crystal  symmetry  case  theory  result
MoPd5Te  P4/mmm  -  MACE-MPA-0 (machine-learned potential)  bulk modulus 114 GPa
HfNb2MoC4  No. 12  -1.5% uniaxial strain along [001]  r2SCAN meta-GGA  lattice constant a 10.54 Å; lattice constant b 3.177 Å; lattice constant c 5.430 Å; density 9.423 g/cm³; mean distance to the nearest neighbour 2.213 Å; shortest distance from Nb to its first shell of neighbours 2.194 Å